Relaxed structures from a DFT study of these cases:
- solid Co(C12H12) (C12H12 has SMILES c1c[cH-]c(CCc2ccc[cH-]2)c1); molecular crystal
- gaseous Co(C12H12) (C12H12 has SMILES c1c[cH-]c(CCc2ccc[cH-]2)c1)

They can include metastable forms, forms that only their symmetry keeps from distorting, and reference structures, such as a clean host or a free molecule. Many lattices were held, and may come from another functional.

The crystal (Co(C12H12), net moment 18 μB), relaxed in rev-vdW-DF2 with the lattice free:
{"group": "P-3c1", "cell": {"a": 24.607, "c": 7.414}, "sites": [["C", "12g", 0.0109, 0.1983, 0.0031], ["C", "12g", 0.0327, 0.1236, 0.7993], ["C", "12g", 0.0327, 0.265, 0.0048], ["C", "12g", 0.0412, 0.4563, 0.0473], ["C", "12g", 0.0487, 0.1862, 0.8803], ["C", "12g", 0.0713, 0.4351, 0.9272], ["C", "12g", 0.0826, 0.2943, 0.8792], ["C", "12g", 0.0892, 0.5134, 0.1288], ["C", "12g", 0.0906, 0.2456, 0.7969], ["C", "12g", 0.1041, 0.4074, 0.4488], ["C", "12g", 0.1234, 0.376, 0.3274], ["C", "12g", 0.138, 0.4802, 0.9303], ["C", "12g", 0.1492, 0.4738, 0.4381], ["C", "12g", 0.1493, 0.5306, 0.0494], ["C", "12g", 0.1797, 0.4229, 0.2391], ["C", "12g", 0.1981, 0.4837, 0.3147], ["C", "12g", 0.2116, 0.5776, 0.1311], ["C", "12g", 0.2446, 0.5452, 0.2279], ["Co", "6f", 0, 0.2243, 0.75], ["Co", "12g", 0.1113, 0.4452, 0.1862], ["H", "12g", 0.0087, 0.4417, 0.4228], ["H", "12g", 0.0145, 0.2886, 0.0888], ["H", "12g", 0.0288, 0.1917, 0.4196], ["H", "12g", 0.0328, 0.0909, 0.9012], ["H", "12g", 0.0488, 0.3926, 0.8456], ["H", "12g", 0.0623, 0.132, 0.2009], ["H", "12g", 0.063, 0.3855, 0.5358], ["H", "12g", 0.0816, 0.5404, 0.2326], ["H", "12g", 0.1002, 0.3257, 0.3037], ["H", "12g", 0.1103, 0.3442, 0.8497], ["H", "12g", 0.1231, 0.2523, 0.6877], ["H", "12g", 0.1456, 0.5104, 0.5108], ["H", "12g", 0.1738, 0.4755, 0.8567], ["H", "12g", 0.2027, 0.5971, 0.7306], ["H", "12g", 0.2049, 0.4139, 0.1326], ["H", "12g", 0.2442, 0.6111, 0.03], ["H", "12g", 0.2636, 0.5353, 0.6277], ["H", "12g", 0.279, 0.5785, 0.3261]]}

A free molecule (12 C, 1 Co and 12 H atoms, net moment 1 μB), relaxed in rev-vdW-DF2:
25
pbc="F F F"
H -1.72 -1.346 -2.275
H -0.11 -0.729 -2.653
H -1.424 1.262 -2.515
H -2.401 0.661 -1.173
H -0.051 -2.03 2.684
H 2.35 -2.075 1.421
H 0.334 2.147 2.669
H 2.449 2.095 0.971
H -1.945 -1.427 0.849
H 1.909 -1.462 -1.185
H -1.87 1.463 1.244
H 1.53 1.415 -1.482
C -0.879 -0.763 -1.864
C -1.372 0.702 -1.566
C 0.13 -1.845 1.628
C 1.382 -1.872 0.969
C 0.308 1.917 1.607
C 1.411 1.887 0.721
C -0.884 -1.549 0.637
C 1.141 -1.561 -0.418
C -0.863 1.569 0.842
C 0.911 1.55 -0.595
C -0.274 -1.428 -0.651
C -0.511 1.407 -0.545
Co 0.446 0.012 0.68
